Compound	Symmetry	System	Functional	Result
MgMnSe2	P-4m2	-	DFT-PBE	volume per atom 26 A^3/atom
6H-CdI2	P-3m1	+1.5% biaxial strain in the (0001) plane	PET-OMAD-S+D3(BJ) (machine-learned potential)	strain energy per atom 2.149 meV/atom; half-trace of the in-plane stress tensor (compression negative) 0.696 GPa